Computed values

DFT (PBEsol) predicts that HfZnO3 (No. 155) (+2.25% axial strain in the [0001] direction) has a lattice constant a of 5.225 Å, a lattice constant c of 14.85 Å, a density of 8.282 g/cm³, a mean distance to the nearest neighbour of 2.023 Å, a shortest distance from Hf to its first shell of neighbours of 2.032 Å and a longest distance from Hf to its first shell of neighbours of 2.166 Å.